Formula  System  Functional  Remark  Result
reaction Cu(dmap)2* → Cu(CH3N(CH3)CH2C(CH3)O)(dmap)* + H* on Al-terminated θ-CuAl2(001) precovered with 16.4 H per nm²  1.83 nm² cell, dmap: 1-dimethylamino-2-propoxide  rev-vdW-DF2  this method missed its lab check on clean surfaces' barriers; the saddle has no imaginary mode on a rigid slab; the surface itself rearranges; the layer rearranges into a higher form than its reference, and a lower one may exist; may include a further rebuilding of the surface  energy of the activated complex relative to the reactant in the gas phase -1.64 eV
gaseous COBr2  name: carbonyl bromide  r2SCAN-D4//ωB97X-D3(BJ)  not checked against measurements; this method's vertical and adiabatic electronic energies are in an impossible order, so at least one is poor  adiabatic IP (cation fragments into a weakly bound complex) 10.68 eV
Si<sub>0.5</sub>Ge<sub>0.5</sub>(100) decorated with OH on each dimer's Si atom and H on its Ge atom, zigzag along the row  band of the O-H stretch of hydrogen-bonded OH bonded to Si (2 modes per cell) at the reacting site after the step O-H* + MoO2Cl2 → O-MoO2Cl* + HCl, 1.2 nm² per periodic cell  r2SCAN+rVV10  one random arrangement of the alloy; the product may have lower forms  ω<sub>harm</sub> (intensity-weighted mean) 3683 cm^-1; ν̃_harm with H replaced by ²H 2683 cm^-1
the aqueous cleavage of the In-N bond of InF2(H2O)-NHIn(OH)2(H2O) (a cluster model of InN) by HF2⁻  3 further explicit waters, etchant at 1 mol/L, a path on which the metal first binds the new group  PBE0-D3(BJ)/SMD//B3LYP-D4  this method missed its lab check; includes the metal's uptake of water; the metal may hold too few waters; forms with a further bridge, which can be much lower, were left out  relative Gibbs energy of the pre-reactive complex (25 °C, separated reactants as zero) -48.1 kJ mol⁻¹; free energy of TS1 (forming In-F, breaking In-O) relative to isolated reactants at 25 °C -14.7 kJ mol⁻¹; ΔG of the intermediate vs. separated reactants (bond intact, new ligand other than H2O on the metal, 25 °C) -59.9 kJ mol⁻¹; ΔG‡ of the second TS (In–N scission with H transfer, 25 °C) measured from the separated reactants 5.9 kJ mol⁻¹; Gibbs energy ΔG of the post-reactive complex relative to the reactants at infinite separation (25 °C) -64.3 kJ mol⁻¹
bare Al(111) surface  Ge atom (in GeH3; bonded to 3 H, and to Al of the surface) of the adsorbed product of the step GeH4 → GeH3* + H*, coverage = 0.91/nm2  RPBE ΔSCF on r2SCAN+rVV10 geometries  not checked against measurements; a 3p hole stands in for the 3d one; the product may have lower forms  E<sub>B</sub>(Ge 3d5/2) + Φ(adsorbate-free surface) − E<sub>B</sub>(Ge 3d5/2 of Ge bonded to 4 H in gas-phase GeH<sub>4</sub>) -3.67 eV
Sb diffusion in fcc Rh (bulk)  -  RPBE  the same calculation in r2SCAN missed its lab check  activation energy of diffusion, E<sub>a</sub>, with any defect formation energy included 3.11 eV
clean (001)-oriented C54 TiSi<sub>2</sub> surface  F atom (bonded to Si, and to Ti of the surface) of intact adsorbed SiF2, coverage = 0.64/nm2  r2SCAN ΔSCF on r2SCAN+rVV10 geometries  its lab check passed, but had no case like this; the thin slab distorts; the surface is metastable, as it has a lower form; a bond of the surface opens  binding energy of the F 1s photoemission line (zero at the Fermi level, calibrated using one measured line) 686.03 eV
gaseous MoF5(hmds)⁻  doublet, anion of: (bis(trimethylsilyl)amido)pentafluoromolybdenum  ωB97X-D3(BJ)  -  zero-point energy 6.617 eV